Simulation summary

## α-quartz SiO₂ (#154), point defect As(Si), charge 0, spin 1/2, about C2 symmetry, nucleus: As with 4 O at 1.74 to 1.82 Å, part of the defect and with the most spin
HSE06 hybrid DFT results
remark: this charge is never the stable one; the isotropic part lacks core polarization; in a test radical the isotropic part was over 25% off the all-electron value
arsenic-75 hyperfine tensor eigenvalue with the smallest absolute value: 3978 MHz
intermediate-magnitude principal value of the ⁷⁵As hyperfine tensor: 4024 MHz
⁷⁵As A-tensor principal value A_3 (ordered by increasing magnitude): 4261 MHz

## zinc-blende GaAs (#216), point defect P(Ga), charge +1, spin 1/2, about C3v symmetry, nucleus: As with 4 Ga at 2.45 to 2.47 Å, 4.0 Å from the atom with the most spin, mean of 3 alike
HSE06 hybrid DFT results
remark: rough, as it's sensitive to the k-mesh; the isotropic part lacks core polarization; in a test radical the isotropic part was over 25% off the all-electron value
arsenic-75 hyperfine tensor eigenvalue with the smallest absolute value: 10.7 MHz
intermediate-magnitude principal value of the ⁷⁵As hyperfine tensor: 11.2 MHz
⁷⁵As A-tensor principal value A_3 (ordered by increasing magnitude): 18.5 MHz